{"compound": "triclinic Li₃BP₂O₈", "space_group": "P1̄", "method": "r2SCAN meta-GGA", "bulk modulus K [GPa]": 71}
{"compound": "monoclinic Mn₂InF₅", "space_group": "P2₁", "method": "r2SCAN+U", "bulk modulus K [GPa]": 66}
{"compound": "orthorhombic Zr₂(CN₂)N₂", "space_group": "Immm", "method": "r2SCAN meta-GGA", "bulk modulus K [GPa]": 136}
{"compound": "NaAg2Cu2Fe5Se10", "space_group": "I-4", "method": "r2SCAN meta-GGA", "bulk modulus K [GPa]": 58}
{"compound": "orthorhombic MgMnN₂", "space_group": "Pnma", "method": "r2SCAN meta-GGA", "bulk modulus K [GPa]": 156}
{"compound": "Pb2TiVO6", "space_group": "I4mm", "method": "r2SCAN+rVV10", "bulk modulus K [GPa]": 72}
{"compound": "trirutile LiV₂F₆", "method": "r2SCAN+U", "bulk modulus K [GPa]": 89}
{"compound": "orthorhombic Ta₃Ru₅", "space_group": "Pbam", "method": "r2SCAN meta-GGA", "bulk modulus K [GPa]": 276}
{"compound": "ZrCrSi", "space_group": "P-62m", "method": "r2SCAN meta-GGA", "bulk modulus K [GPa]": 138}
{"compound": "tetragonal Rh₂Pd₂CdZn₃", "space_group": "P4/mmm", "method": "r2SCAN meta-GGA", "bulk modulus K [GPa]": 164}
{"compound": "hexagonal LaMn₃Au₂", "space_group": "P6/mmm", "method": "r2SCAN meta-GGA", "bulk modulus K [GPa]": 87}
{"compound": "monoclinic Sc₃ZrO", "space_group": "Cm", "method": "r2SCAN meta-GGA", "bulk modulus K [GPa]": 90}
{"compound": "CdGa2SnP4", "space_group": "I-4", "method": "r2SCAN meta-GGA", "bulk modulus K [GPa]": 76}
{"compound": "trigonal Ti₁₅TaN₁₆S₈", "space_group": "P3m1", "method": "r2SCAN meta-GGA", "bulk modulus K [GPa]": 182}
{"compound": "monoclinic MoCo", "space_group": "P2₁/m", "method": "r2SCAN meta-GGA", "bulk modulus K [GPa]": 227}
{"compound": "orthorhombic MgReN₃", "space_group": "Aem2", "method": "r2SCAN meta-GGA", "bulk modulus K [GPa]": 24}
{"compound": "monoclinic Sr₂TiTaO₆", "space_group": "P2₁/c", "method": "r2SCAN+U", "bulk modulus K [GPa]": 167}
{"compound": "HfW4C5", "space_group": "P63/mmc", "method": "r2SCAN meta-GGA", "bulk modulus K [GPa]": 367}
{"compound": "Fr2SrCaBi2", "space_group": "Pmc21", "method": "r2SCAN+rVV10", "bulk modulus K [GPa]": 21}
{"compound": "trigonal SrSn₂Sb₂As₄", "space_group": "P3̄m1", "method": "r2SCAN meta-GGA", "bulk modulus K [GPa]": 41}
{"compound": "orthorhombic LuCuO₃", "space_group": "P2₁2₁2", "method": "r2SCAN+U", "bulk modulus K [GPa]": 162}
{"compound": "O1-nickel dioxide", "method": "r2SCAN+rVV10", "bulk modulus K [GPa]": 85}
{"compound": "Co2Pd5TlAs2", "space_group": "I4/mmm", "method": "r2SCAN meta-GGA", "bulk modulus K [GPa]": 128}
{"compound": "orthorhombic La₄CuMn₃P₃O₄Te", "space_group": "Pmm2", "method": "r2SCAN meta-GGA", "bulk modulus K [GPa]": 76}
{"compound": "monoclinic MnGeTe₃", "space_group": "C2/m", "method": "r2SCAN meta-GGA", "bulk modulus K [GPa]": 22}
{"compound": "orthorhombic TiV₅GaSb", "space_group": "Pmm2", "method": "r2SCAN meta-GGA", "bulk modulus K [GPa]": 120}
{"compound": "hexagonal ordered ZrSb₀.₅P₀.₅", "space_group": "P6₃/mmc", "method": "r2SCAN meta-GGA", "bulk modulus K [GPa]": 121}
{"compound": "tetragonal YVNi", "space_group": "P4/nmm", "method": "r2SCAN meta-GGA", "bulk modulus K [GPa]": 90}
{"compound": "orthorhombic Cs₂KCr₃H₁₂", "space_group": "Pmna", "method": "r2SCAN meta-GGA", "bulk modulus K [GPa]": 25}
{"compound": "rhombohedral Fe₄AlGeO₈", "space_group": "R3", "method": "r2SCAN meta-GGA", "bulk modulus K [GPa]": 200}
{"compound": "monoclinic Mg₆Ni₃Fe₂O₁₂", "space_group": "C2", "method": "r2SCAN+U", "bulk modulus K [GPa]": 169}
{"compound": "rhombohedral LiCrTc₂O₆", "space_group": "R3", "method": "r2SCAN+U", "bulk modulus K [GPa]": 177}